DFT-HSE06 run on AlGaNb2Ta2 (space group P-6m2, no. 187), (1,1) superlattice (remark: doubtful: it includes the strain energy of another functional's geometry) finished: energy of formation = -0.25 eV/atom
DFT-r2SCAN run on Pd5Pt5Ru2 (space group Pmma, no. 51), (2,2) superlattice finished: density = 15.91 g/cm³, mean distance to the nearest neighbour = 2.725 Å, lattice constant a = 11.78 Å, lattice constant b = 3.889 Å, lattice constant c = 7.792 Å, mean distance from Pt to its 12 nearest neighbours = 2.764 Å
DFT-PBEsol run on CrN4WZn2 (space group P3m1, no. 156), (1,1) superlattice finished: density of states within about 0.4 eV of the Fermi level = 0.135 states/eV per atom
DFT-HSE06 run on CaCu2LaSi4 (space group Amm2, no. 38) finished: volume = 18.3 Å³/atom
SOGGA11 run on CeCoHSi (space group P4/nmm, no. 129) finished: volume = 14.2 Å³/atom
DFT-HSE06 run on BiO4Y (space group C2/c, no. 15) finished: density = 7.660 g/cm³, mean distance to the nearest neighbour = 2.061 Å, lattice constant a = 7.269 Å, lattice constant b = 11.13 Å, lattice constant c = 5.227 Å, β of the conventional cell = 132.1 °
PET-OMat-S (machine-learned potential) run on CoCu2La2NiSi4 (space group P4mm, no. 99), (1,1) superlattice finished: volume = 16.6 Å³/atom
DFT-r2SCAN run on FeLaSn2Ta (space group Cmme, no. 67), (1,1) superlattice finished: net moment = 0.48 μB/atom
DFT-HSE06 run on AlGaSSe2 (space group Imm2, no. 44), (1,1) superlattice finished: median energy of the optical transitions = 7.088 eV
AM05 run on LiNaNbSe6Ta (space group Amm2, no. 38), (2,2) superlattice finished: mean electron mass = 0.90 m_e
DFT-PBEsol run on Cl2CsCu2I (space group P21/m, no. 11) finished: mean electron mass = 0.37 m_e
HISS run on NiPt4Ru (space group Amm2, no. 38) finished: density of states within about 0.4 eV of the Fermi level = 0.420 states/eV per atom, spin polarisation near the Fermi level = -22.54 %, largest spin moment on one atom = 2.443 μB